Simulation summary

Ag substituting for Ir in IrCoSi (P4/nmm) (1 in 8) was studied in PBEsol, where its electronic density of states near the Fermi level (within about 0.4 eV) equals 1.026 states/eV per atom.
Within SevenNet-0 (machine-learned potential), BaFeRhAs₂ (I4̄m2) is found to have a Voigt–Reuss–Hill shear modulus of 21.45 GPa, a polycrystalline Young's modulus (Hill) of 57.10 GPa, a single-crystal elastic constant C11 of 109.7 GPa, a single-crystal elastic constant C12 of 46.76 GPa, a single-crystal elastic constant C13 of 40.63 GPa and a single-crystal elastic constant C33 of 59.76 GPa.
Ti₄IrAu (P4/mmm) was studied in PBEsol+DMFT, where its maximum long-time d-shell magnetic moment in the paramagnetic phase equals 0.098 μB, its maximum instantaneous local moment of a d shell equals 1.661 μB and its quasiparticle mass renormalization equals 1.130.
a Mg₂PdSn₂(001) slab (I4₁/amd) (slab thickness = 4.9 Å) was studied in HSE06 (remark: doubtful: it includes the strain energy of another functional's geometry), where its E_surf equals 0.83 J/m^2.
a Ti₂WMoC₄(112̄0) slab (R3m) (slab thickness = 4.6 Å) was studied in PBEsol, where its E_surf equals 3.35 J/m^2.
Within rev-vdW-DF2, an isolated sheet of OsOCl₂ (Immm) (2 layers thick) (remark: doubtful) is found to have a work function of 5.11 eV.
Ge substituting for Sn in a sheet of Ac2SnAt2 (1 in 7) was studied in PBEsol, where its VBM depth below vacuum equals 4.38 eV.
V_Li (q = 0) (next to 3 As, 1 Li and 2 Na) in Cs₂NaLi₃As₂ (Pm) (32-site supercell, all Δμ = 0 relative to the elemental phases) was studied in LAK (remark: doubtful: it includes the strain energy of another functional's geometry), where its energy of formation equals 1.18 eV.